We ran r2SCAN+rVV10 on the reaction Si-H + CH3OH → Si-OCH3 + H2 of one molecule with one Si-H bond in a-Si:H with 10 at.% H (H₁₂Si₁₀₈ model) (at one 1.5 Å bond picked as typical, with the attacked Si bonded to H at 1.50, Si at 2.33, Si at 2.35 and Si at 2.48 Å, and the leaving H to 1 Si, in the product) (remark: a learned potential made the glass) and found that its d(Si–O) between the attacked atom and the O from the molecule is 1.68 Å.
We ran HSE06 on r2SCAN geometries on an In atom (bonded to 6 O; 2.71 Å from the defect) at interstitial H (charge +1; as a hydroxyl; nearest metals In at 2.6 Å, In at 2.7 Å, In at 2.7 Å, In at 2.8 Å and In at 2.9 Å) in a-InZnO (In:Zn = 1:1) (remark: such values missed their lab check, which had only other elements; a learned potential made the glass; the sign means little, as η is near 1) and found that its QCC C_Q for In-115 is -232 MHz.
We ran LAK on r2SCAN+rVV10 geometries on chlorine-doped 2H-MoS₂ (P63/mmc) at a doping level of 7.7×10²⁰ atoms/cm³ (2.08% S-site substitution) (no SOC, bulk layered, periodic neutral dopants at the undoped r2SCAN+rVV10 lattice constants, m site) (remark: not checked against measurements; another form is close in energy, and other methods may prefer it) and found that its lowest majority-spin CBM sublevel shift (doped minus undoped) is -0.077 eV, its share of spectral weight held by the lowest level resulting from the splitting of the majority-spin CBM is 26 %, its change in energy on doping of the second-lowest component of the split majority-spin conduction band edge is -0.027 eV, its spectral weight of level 2 (second-lowest in energy) of the split conduction band edge, majority spin is 30 %, its majority-spin doping-induced shift of the third-lowest split conduction band edge level is 0.027 eV and its spectral weight of the third-lowest CBM-derived level (majority spin) is 23 %.
When the reaction SiCl4(g) + H* → SiCl3* + HCl(g) (exchange with a surface group; the two bonds swap partners) at a surface Ge atom on H-terminated Ge(001)-(2×1) (lateral cell area of 2.56 nm²) is calculated with r2SCAN+rVV10, the ZPE(separated products) − ZPE(separated reactants) is -0.04 eV.
We ran ωB97M-V/SMD//B3LYP-D4 on the breaking of the Si-O bond by H2O attack on Si(CH₃)(OH)₂-OSiH₃ (a molecular model of low-k organosilicate) in aqueous media (microsolvated by 4 additional waters, in pure water, associative channel) (remark: this method missed its lab check; the change with temperature is unreliable) and found that its Gibbs free energy barrier at 80 °C (largest rise from the reactants or any preceding minimum) is 112.8 kJ mol⁻¹, its log10 of the Eyring rate constant per bond (s⁻¹) in pure water at 80 °C is -3.8, its Gibbs free energy barrier at 160 °C (largest rise from the reactants or any preceding minimum) is 130.1 kJ mol⁻¹ and its log10 of the Eyring rate constant per bond (s⁻¹) in pure water at 160 °C is -2.7.
When the gas-phase ion-pair formation e⁻ + BPhCl2 → BPhCl⁺ + Cl⁻ + e⁻ is calculated with ωB97M-V//ωB97X-D3(BJ) (remark: not checked against measurements), the thermochemical threshold at 0 K is 7.95 eV.
We ran optB88-vdW on rev-vdW-DF2 geometries on an ordered monolayer of the aminosilane C11H19NSi (O-H* + R-SiMe2(NMe2) → O-SiMe2R* + HNMe2, R = benzyl) on hydroxylated (0001) surface of α-quartz SiO₂ (geminal silanols, 9.7 OH/nm²) (areal density 3.25 nm⁻², 2-molecule supercell) (remark: this kind of calculation missed its lab check; such changes were mostly too negative) and found that its coating-induced vacuum level shift without band bending is -1.10 eV.
We ran HSE06 ΔSCF on r2SCAN geometries on a random atom in amorphous oxide with a metal composition of In:Ga:Zn = 1:1:2 (pristine) (remark: not checked against measurements; a learned potential made the glass) and found that its In 3d BE shift vs. the defect-free film's In mean (average of 16 sites) is -0.12 eV, its minimum ΔE_B(In 3d) over 16 sites, referenced to the mean for In in the defect-free film is -0.62 eV, its In 3d BE shift vs. the defect-free film's In mean (highest of 16 sites) is 0.27 eV, its 1σ spread of the In 3d core-level binding-energy shift over 16 sites is 0.24 eV, its average In 3d binding energy shift of the 5 In atoms coordinated by 5 O, with respect to the In average in the defect-free film is 0.06 eV and its average In 3d binding energy shift of the 11 In atoms coordinated by 6 O, with respect to the In average in the defect-free film is -0.20 eV.
We ran LAK on r2SCAN geometries on SiGe (F-43m) with Zn on 6.25% of the Si sites (1.5×10²¹ cm⁻³) (ordered alloy, periodic array of neutral dopants, at the undoped r2SCAN lattice, no spin-orbit coupling) (remark: not checked against measurements) and found that its ΔE_V on doping (host-core aligned) is 0.442 eV, its valence-band-edge spectral weight after doping is 80 %, its zinc character of the valence band edge is 8.5 %, its change in CBM energy due to doping, with the host atom cores as reference is 0.169 eV, its band-unfolding weight of the CBM state is 97 % and its CBM weight on Zn is 1.8 %.
We ran DFT (PBEsol) on mode I cleavage on (01-12) in hexagonal cobalt metal in No. 194 (bulk interplanar distance at the cut d = 0.97 Å) and found that its areal density of broken bonds is 69.9 per nm² and its longitudinal elastic constant normal to the plane is 403 GPa.
We ran DFT (r2SCAN) on a platinum-for-molybdenum substitution (Pt_Mo) in orthorhombic molybdenum mononitride in No. 62 (chemical potentials bounded by the elemental phases or spontaneous vacancy formation, competing compounds not considered) (remark: not checked against measurements; the perfect host can distort, which makes this less sure) and found that its Pt impurity formation energy in the Mo-rich limit, referenced to bulk Pt is 4.01 eV and its Pt impurity formation energy in the N-rich limit, referenced to bulk Pt is 2.99 eV.
When the band of the twist of NH2 bonded to two Si (mixed with the Mo-N stretch of N bonded to Mo and Si; one mode per cell) at the reacting site after the step N-H* + MoF6 → N-MoF5* + HF on (0001) surface of β-Si₃N₄ bearing 6.0 NH₂ and 6.0 NH per square nanometer (A_cell = 1.5 nm²) is calculated with r2SCAN+rVV10 (remark: such values missed their lab check in r2SCAN+rVV10; other bonds also changed, which the equation doesn't show; the product may have lower forms), the wave number (harmonic) is 1154 cm-1.
When adsorbed H* on the (100) facet of cubic titanium(III) nitride in No. 225 (unreconstructed vicinal (501), [010] step edges, 10.5 Å wide terraces, linear coverage of one H per 8.4 Å of step, step site with 1 foot Ti and 1 edge Ti neighbours) is calculated with DFT (PBEsol), the vertical distance above the unrelaxed step edge is -0.19 Å, the lateral offset from the unrelaxed step edge toward the lower terrace is 1.78 Å and the minimum H-Ti distance is 1.93 Å.
We ran PBEsol ΔSCF on r2SCAN geometries on interstitial copper complexed with an aluminum-for-hafnium substitution (Cuᵢ–Al_Hf) in m-hafnium dioxide (charge 0, atom: O with 1 Al at 2.04 Å, 1 Cu at 2.10 Å and 2 Hf at 2.11 to 2.23 Å, 2.0 Å from the defect) (remark: such values missed their lab check) and found that its O 1s BE shift referenced to the same crystallographic site in the pristine host is 0.00 eV and its O 1s core-level binding energy shift relative to the average over O sites in the perfect crystal is -0.23 eV.
When an O atom (bonded to 1 Si at 1.57 Å and 1 La at 2.24 Å with an angle of 120°; bonded to the added La; 3.5 Å into the amorphous SiO2 from the electrode's outer plane) at La on Si's site (3.9 Å into the amorphous SiO2 from the electrode's outer plane) in a stack of sandwich of non-crystalline SiO₂ between molybdenum (110) slabs enriched in oxygen by 1.8 atoms per nm² is calculated with r2SCAN ΔSCF (remark: atoms' shifts narrowly missed their lab check; one small model of the interface; the stack has a lower, rebuilt form; includes a wider rearrangement of the stack; atoms move off their sites), the change in the same atom's O 1s binding energy on introducing the defect is -2.49 eV.
When near-interface C interstitial in nitrided SiO₂/4H-SiC on the polar faces (0.6 Å into the amorphous SiO2 from interface 2, the C face, (000-1), of 4H-SiC against nitrided SiO2, bonded to 2 C at charge +2, bonded to 1 C + 3 Si at charge -2) is calculated with HISS (remark: one site in one model; shallow levels aren't counted; includes a wider rearrangement of the stack; its rebonding leaves an atom further out short of a bond; the defect moves or rebonds away from this site), the thermodynamically stable charge state with E_F at the 4H-SiC valence band maximum is 1 e and the equilibrium charge state at E_F = E_C in 4H-SiC is 0.00 e.
We ran TASK on r2SCAN geometries on Zn₂SnO₄ (P₄₁₂₂) containing 7.7×10²⁰ cm⁻³ substitutional Ce on Sn sites (6.25% site fraction) (non-SOC calculation, ordered array of neutral impurities, host at its undoped r2SCAN lattice constants) (remark: not checked against measurements) and found that its theoretical mean energy of the lowest Ce f level in the gap (above the valence band edge) is 2.43 eV, its theoretical bottom of the lowest Ce f level in the gap (above the valence band edge) is 2.43 eV, its theoretical top of the lowest Ce f level in the gap (above the valence band edge) is 2.43 eV, its filling of the lowest Ce f level in the gap is 0.0 % and its share on Ce of the lowest Ce f level in the gap is 100 %.
When the gas-phase dissociation MnEt(CO)4 → MnEt(CO)3 + CO is calculated with B2GP-PLYP-D3(BJ)//ωB97X-D3(BJ) (remark: not checked against measurements), the bond cleavage energy at 0 K is 1.79 eV.
When Sc migration by the vacancy mechanism in HfC in Fm-3m (on Hf's site, paired with a vacancy of Hf) is calculated with DFT (r2SCAN), the Bader charge on Sc in the most stable configuration is 1.70 e, the magnetic moment of Sc in the lowest-energy state is 0 μ_B, the relaxation volume Ω_rel of the lowest-energy state is 1.4 Å3 and the shortest Sc-C distance in the lowest-energy state is 2.21 Å.
When [Mn(C₂HO₄)(H₂O)₄]⁺ in aqueous solution (octahedral, sextet, ligand bound by 2 carboxyl O, protonated at carboxyl O; ligand, in any protonation state: oxalate) is calculated with ωB97M-V/SMD//B3LYP-D4 with no outer waters, the IAO charge on Mn is 1.47 e, the q_IAO(ox) is -0.82 e, the average intrinsic atomic orbital (IAO) charge per coordinated water molecule is 0.09 e, the most positive IAO partial charge among the hydrogen atoms is 0.442 e and the net spin population (α − β) on Mn is 4.80.
When titanium-doped 2H-MoS₂ (P63/mmc) at a doping level of 7.7×10²⁰ atoms/cm³ (4.17% Mo-site substitution) (layered bulk, neutral dopants in a periodic supercell, undoped r2SCAN+rVV10 lattice parameters, without SOC) is calculated with LAK on r2SCAN+rVV10 geometries (remark: not checked against measurements; its carriers just fill a band of the ordered array, and might be free in a random alloy), the theoretical Δ(E_C − E_V) on doping for the host-like band edges is -0.096 eV.
When the etch step (*Si)SiCl3 + *Ge-Cl → *Si-*Ge + SiCl4(g), where the two that stay were already bonded before the step (SiCl4 leaving, with a neighbour's Cl; once the site has reacted with 2 Cl2) on Cl/Si₀.₅Ge₀.₅(100)-(2×1) at a coverage of one Cl on each dimer atom (starting coordination of the Si site: 3 Cl at 2.05, 2.05, 2.06 Å + 1 Si at 2.46 Å, scissile bond 2.46 Å, A_cell = 1.22 nm²) is calculated with HSE06-D3(BJ)//r2SCAN+rVV10 (remark: r2SCAN+rVV10 missed its lab check on barriers; includes the strain of a crowded layer; may include the relief of strain in an etched pit; one random arrangement of the alloy), the ΔE‡_rev (adsorbed products → TS) is 1.33 eV.
We ran G0W0@ωB97X-D3(BJ)//ωB97X-D3(BJ) on gaseous SiCl2(SMe) (name: dichloro(methanethiolato)silicon) (remark: not checked against measurements) and found that its ionization energy of occupied level 1, counted from the highest, degenerate levels grouped is 8.6 eV, its ionization energy of occupied level 2, counted from the highest, degenerate levels grouped is 9.9 eV, its ionization energy of occupied level 3, counted from the highest, degenerate levels grouped is 10.2 eV, its ionization energy of occupied level 4, counted from the highest, degenerate levels grouped is 11.6 eV, its ionization energy of occupied level 5, counted from the highest, degenerate levels grouped is 12.0 eV and its ionization energy of occupied level 6, counted from the highest, degenerate levels grouped is 12.3 eV.
We ran LDA on r2SCAN+rVV10 geometries on a free-standing (110) film of 8 cation layers cut from monoclinic (P21/c) Hf0.5Zr0.5O2 (Hf and Zr in alternate planes, with 1 HCl taken up on each face per 38 Å² cell) (remark: not checked against measurements) and found that its surface energy σ (mean of both faces, relative to the crystal and free HCl at 0 K) is 0.62 J m⁻², its relative energy (references: bulk monoclinic P21/c and free HCl, 0 K) is 183.9 meV per cation, its energy of the uncleaved crystal above the bulk monoclinic phase (space group P21/c) is 0.3 meV per cation and its E_ads per HCl on the clean slab (negative if exothermic) is -2.439 eV.